HSE06 hybrid DFT gives BaNiO8Si2Sr2 (space group P-3m1, No. 164) (remark: without LO-TO splitting) an ω_max(Γ) of 1024 cm^-1. DFT (PBEsol) gives half-Heusler IrSbTi (at 2 GPa) (remark: without LO-TO splitting) an ω_max(Γ) of 233 cm^-1. rVV10 predicts that Se4WZn (space group C2/c, No. 15) (remark: without LO-TO splitting) has an ω_max(Γ) of 258 cm^-1. r2SCAN meta-GGA gives GeYZn2 (space group P4/mmm, No. 123) (remark: without LO-TO splitting) an ω_max(Γ) of 223 cm^-1. DFT (PBEsol) gives Ga5PtZr (space group P4/mmm, No. 123) (remark: without LO-TO splitting) an ω_max(Γ) of 235 cm^-1. DFT (PBEsol) gives Al3AsNP (space group P3m1, No. 156) (+1% biaxial strain in the (11-20) plane) (remark: without LO-TO splitting) an ω_max(Γ) of 654 cm^-1. r2SCAN meta-GGA predicts that Ba3In2O6 (space group I4/mmm) (+1% biaxial strain in the (110) plane) (remark: without LO-TO splitting) has an ω_max(Γ) of 553 cm^-1. MACE-MPA-0 (machine-learned potential) gives AlCWZr (space group P-3m1, No. 164) (remark: without LO-TO splitting) an ω_max(Γ) of 487 cm^-1.